Ni2O3 (R-3c, #167), (0001) surface plane, slab: large
functional: learned potential, on a structure that it relaxed and DFT didn't
COOH adsorption energy E_ads by machine-learned force field (MLFF-optimised geometry, not re-optimised with DFT): -2.30 eV
HCOO adsorption energy E_ads by machine-learned force field (MLFF-optimised geometry, not re-optimised with DFT): 0.39 eV
MLIP adsorption energy difference (COOH minus HCOO) on an MLIP-relaxed structure without DFT relaxation: -2.685 eV

Ni2FeO4 (Fd-3m, #227), (100) surface plane
functional: learned potential, on a structure that it relaxed and DFT didn't
COOH adsorption energy E_ads by machine-learned force field (MLFF-optimised geometry, not re-optimised with DFT): -2.07 eV
HCOO adsorption energy E_ads by machine-learned force field (MLFF-optimised geometry, not re-optimised with DFT): -0.87 eV
MLIP adsorption energy difference (COOH minus HCOO) on an MLIP-relaxed structure without DFT relaxation: -1.2 eV